Simulation summary

LaAgSb2 [P4/nmm], (100) surface, 8.8 Å film
functional: WC
remark: doubtful: it includes the strain energy of another functional's geometry
surface energy γ: 0.95 J m-2